{"compound": "KTc3As2", "space_group": "C2/m, no. 12", "method": "DFT (r2SCAN)", "magnetic moment per atom [Bohr magnetons per atom]": 0.00}
{"compound": "Ca5Sb3", "space_group": "P63/mcm, no. 193", "method": "DFT (r2SCAN)", "bulk modulus [GPa]": 39}